| compound | space group | system | functional | remark | result | lab value |
|---|---|---|---|---|---|---|
| Cmcm tantalum(V) nitride (001)/P42/mnm tin dioxide (100) stack | - | - | r2SCAN+rVV10 | - | interface separation energy 1.03 J m-2; d_min (film–substrate) 2.08 Å; potential step due to the interface dipole -0.931 eV | - |
| P63/mmc nickel arsenide (10-11)/P63mc aluminum nitride (10-10) stack, coincidence cell 2 | - | - | r2SCAN+rVV10 | this method failed a lab check: work of separation | interface separation energy 2.06 J m-2 | - |
| Fm-3m LiBr(100) on I-42m Cu2HgGeS4(001) | - | - | r2SCAN+rVV10 with HSE06 band edges | - | hole barrier from the film into the substrate -1.99 eV; electron barrier from the substrate into the film 3.06 eV | - |
| I4/mmm tungsten disilicide (110)/Pm-3m strontium titanate (110) stack | - | - | r2SCAN+rVV10 | - | d_min (film–substrate) 1.75 Å; potential step due to the interface dipole 0.288 eV | - |
| Fm-3m iridium(111)/P-3m1 magnesium antimonide (0001) stack | - | - | r2SCAN+rVV10 | - | d_min (film–substrate) 2.57 Å; potential step due to the interface dipole 1.98 eV | - |
| Fm-3m lanthanum monosulfide (100)/P63/mmc chromium aluminum carbide (0001) stack, coincidence cell 3 | - | - | r2SCAN+rVV10 | - | interface separation energy 2.18 J m-2; d_min (film–substrate) 2.40 Å; interfacial contact potential -2.75 eV | - |
| Fm-3m NdS(100) on Fm-3m Al(100) | - | - | r2SCAN+rVV10 | - | interface separation energy 1.56 J m-2; d_min (film–substrate) 3.32 Å; interfacial contact potential -1.74 eV | - |
| vertical zirconium diselenide/tellurium dioxide heterostructure of monolayers | - | - | r2SCAN+rVV10 | - | interlayer binding energy 14.2 meV/Å^2; interlayer separation 3.10 Å; interface dipole barrier 0.0910 eV | - |
| Pm-3m TbHg(100)/Fm-3m barium oxide (100) stack | - | - | r2SCAN+rVV10 | - | d_min (film–substrate) 2.14 Å; potential step due to the interface dipole 2.53 eV | - |
| P-3m1 titanium ditelluride (0001)/Fm-3m potassium hydride (110) stack | - | - | r2SCAN+rVV10 | - | d_min (film–substrate) 3.29 Å; potential step due to the interface dipole 1.32 eV | - |
| Pmmn Cu3Sn(001)/Fm-3m zirconium nitride (100) stack | - | - | r2SCAN+rVV10 | - | interface separation energy 1.56 J m-2; d_min (film–substrate) 2.17 Å; interfacial contact potential 2.44 eV | - |
| indium arsenide/InGaAs (In content 62.5%), strained to In0.75Al0.25As (001) | - | - | HSE06 + SOC | - | electron barrier from the first layer into the second layer 0.0690 eV; hole barrier from the first layer into the second layer 0.0365 eV; theoretical band gap E_g of the first layer 0.316 eV; theoretical band gap E_g of the second layer 0.421 eV | - |
| R-3m boron subarsenide (0001)/I41/amd calcium chromate (110) interface | - | - | r2SCAN+rVV10 with HSE06 band edges | - | hole barrier from the film into the substrate 1.71 eV; electron barrier from the substrate into the film 1.54 eV | - |
| Pm-3m HoTl(110)/F-43m zinc sulfide (110) stack | - | - | r2SCAN+rVV10 | this method failed a lab check: work of separation | interface separation energy 1.59 J m-2 | - |
| Pm-3m BaSnO3(110) on P2/c MgWO4(110) | - | - | r2SCAN+rVV10 with HSE06 band edges | - | hole barrier from the film into the substrate 0.407 eV; electron barrier from the substrate into the film -1.82 eV | - |
| P63/mmc osmium(0001)/Fm-3m hafnium nitride (100) stack | - | - | r2SCAN+rVV10 | - | interface separation energy 3.63 J m-2; d_min (film–substrate) 2.77 Å; interfacial contact potential 3.35 eV | - |
| P-6m2 niobium nitride (10-10)/Pnma strontium stannate (010) stack | - | - | r2SCAN+rVV10 | this method failed a lab check: work of separation | interface separation energy 2.05 J m-2 | - |
| Fm-3m gold(111)/Fm-3m potassium hexachloroplatinate (111) stack | - | - | r2SCAN+rVV10 | this method failed a lab check: work of separation | interface separation energy 0.472 J m-2 | - |
| LiHf3Re2 | P4/nmm | - | r2SCAN+rVV10 | - | work of adhesion to sapphire(0001) (r2SCAN+rVV10) 2.18 J m-2 | - |
| I4/mmm Ca4Sb2O(001) on R-3m MgCN2(01-12) | - | - | r2SCAN+rVV10 with HSE06 band edges | - | hole barrier from the film into the substrate 2.94 eV; electron barrier from the substrate into the film -0.723 eV | - |
| Tl2Ge2O7 | P41212 | (1 0 0) surface plane | r²SCAN | - | surface energy σ 1.01 J m-2 | - |
| P-62m TaN(10-11) on Fm-3m ZrO2(110) | - | - | r2SCAN+rVV10 with HSE06 band edges | this method failed a lab check: a barrier's change between two metals on one substrate | n-type barrier height 1.14 eV; p-type barrier height 3.85 eV | - |
| P63/mmc manganese antimonide (10-10)/Pnma germanium monosulfide (001) | - | - | r2SCAN+rVV10 with HSE06 band edges | this method failed a lab check: a barrier's change between two metals on one substrate | n-type barrier height 1.27 eV; p-type barrier height 0.418 eV | - |
| zinc blende GaAs | - | - | r²SCAN | - | ΔE_f -0.45 eV atom⁻¹ | formation enthalpy = -74.1 kJ/mol, or -0.384 eV/atom (zincblende, 298.15 K) |